When rhombohedral ordered Hg0.5Zn0.5S in #160 (-0.8% isotropic strain within the (11-20) plane) is calculated with GLLB-SC, the calculated bandgap is 1.32 eV.

We ran HSE06@PBE on monoclinic Al2InSb3 in #8 and found that its calculated bandgap is 1.26 eV.